(101) Bi<sub>2</sub>Cu<sub>2</sub>O<sub>2</sub>TeSe surface [P4mm], Bi termination above O, from the bulk band edges; DFT-r2SCAN; ionization energy 3.8 eV